Computed values

Mg2Cd2SeS3 in P1 by PET-MAD-S 1.6 (machine-learned potential) => Hill-averaged shear modulus G_H 17.42 GPa, Young's modulus (Voigt–Reuss–Hill average) 47.19 GPa, ω_max(Γ) of the simulation cell 356.7 1/cm, alloy formation enthalpy from the P1 parent compounds MgCdS2 and MgCdSe2 2.315 meV per atom, Poisson's ratio (Voigt–Reuss–Hill average) 0.355, polycrystalline longitudinal sound velocity 4.476 km/s
Bi3SbP4S4 in P1 by HSE06+D3(BJ) => calculated band-gap energy 1.23 eV
Pd5PtSn2 in I4/mmm by DFT-r2SCAN => ΔE_f -0.50 eV atom⁻¹
Hg2Zn2Se3Te in Cm, under biaxial strain of +2.4% in the (001) plane by PET-MAD-S 1.6 (machine-learned potential) => cell volume per atom 28.0 A^3/atom